DFT results

DFT (PBEsol) predicts that NiF3 in Pm-3m (on the lattice of TiF3) (remark: doubtful) has a magnetic moment of 0.36 μB/atom.
hybrid DFT (HSE06) gives Fe<sub>3</sub>PdB<sub>2</sub> in Fmm2 a volume of 10.2 Å³/atom.
hybrid DFT (HSE06) gives barium diazenide in C2/c (remark: without LO-TO splitting) a highest zone-center phonon of 1679 cm-1.
DFT (r2SCAN) gives ordered YFe<sub>2</sub>Si<sub>1.5</sub>Ge<sub>0.5</sub> in Amm2 (ε<sub>biax</sub> = +1.2% in the (001) plane) a density of states within about 0.2 eV of the Fermi level of 0.737 states/eV per atom, an energy relative to the unstrained cell of 3.754 meV/atom and a mean in-plane stress, positive in tension of 3.397 GPa.
DFT (PBEsol) predicts that TaSi<sub>2</sub>C<sub>3</sub> in P3m1 has a volume of 11.6 Å³/atom.
r2SCAN+rVV10 predicts that mercuric cyanamide in P2<sub>1</sub>/c has a lowest optical phonon at the zone centre (negative if imaginary) of 31.94 cm⁻¹.
PET-OMAD-S (machine-learned potential) predicts that Nb2B in R-3m (remark: without LO-TO splitting) has a highest zone-center phonon of 842 cm-1.
hybrid DFT (HSE06) predicts that Ti2Ru3Al in P4/mmm has a formation energy of -1.01 eV/atom.
mTASK predicts that Pb3CdSSe3 in Imm2 (+0.5% biaxial strain in the (001) plane) has a calculated smallest direct gap of 2.216 eV.
r2SCAN+rVV10 gives TaVCN in Imm2 a density of states within about 0.2 eV of the Fermi level of 0.706 states/eV per atom and a mean Fermi velocity of 2.449 10⁵ m/s.
DFT (PBEsol) gives Mg<sub>2</sub>PbS<sub>3</sub> in P-3m1 a volume of 20.1 Å³/atom.
DFT (PBEsol) predicts that Pd<sub>5</sub>AgS in P4/mmm has a formation energy of -0.16 eV/atom.